{"formula": "atomic F on the stepped (321) facet of Mo", "case": "most favorable site of the most weakly adsorbed atom at a surface coverage of 10.8 F atoms per nm² (6 per supercell), the rest left on the surface", "xc": "rev-vdW-DF2", "lowest of the three F normal-mode frequencies in a rigid host [cm^-1]": 156, "second lowest of the three F normal-mode frequencies in a rigid host [cm^-1]": 252, "largest of the three fluorine vibration frequencies in the rigid-lattice approximation [cm^-1]": 383}